Calculated properties

Compound  Symmetry  Case  Method  Remark  Result
ZrB2  P6/mmm  Ni diffusion via vacancies, on Zr's site, paired with a vacancy of Zr  r2SCAN  not checked against measurements; an upper bound; a lower path may be missing; activation energies built on it missed their lab check  migration barrier within the (001) plane 4.06 eV; E_saddle,max (solute hops) − E_min (solute–vacancy pair) 0.79 eV
CaF2-type CoSi2  -  vacancy-mediated Ag diffusion on the Co sublattice, path: the lowest for long-range travel  r2SCAN  not checked against measurements  migration energy 2.43 eV; migration volume (positive if pressure raises the barrier) 4.9 Å³; rate of change of the diffusion barrier with equibiaxial tensile strain in the (001) plane, lowest value over orientations -89 meV/%; dE_m/dε for in-plane biaxial strain, (001) plane (ε > 0 in tension, max. over orientations) 15 meV/%; (∂Em/∂ε)_min over orientations, uniaxial stress along [100], tension positive -54 meV/%; max. dE_m/dε over orientations (uniaxial stress ∥ [100], tensile ε > 0) 11 meV/%
argutite (GeO2)  -  P_{i} migration, path: the lowest for long-range travel, charge +3  PBEsol  not checked against measurements  migration energy 2.49 eV; migration volume (positive if pressure raises the barrier) -0.3 Å³; dE_m/dε for in-plane biaxial strain, (001) plane (ε > 0 in tension) 35 meV/%; (∂Em/∂ε)_min over orientations, uniaxial stress along [100], tension positive -38 meV/%; max. dE_m/dε over orientations (uniaxial stress ∥ [100], tensile ε > 0) 56 meV/%
Al3Ir  P6_3/mmc  Ir self-interstitial  RPBE  the same calculation in r2SCAN missed its lab check on diffusion in compounds; a lower path may exist; may depend on the cell's size; may not be converged with the cell's size; the crystal distorts easily, so it may depend on the cell  in-plane migration energy Em (⊥ c) 1.14 eV; migration energy along the c axis 2.07 eV; migration barrier along the c axis relative to the lowest metastable state on the path 1.54 eV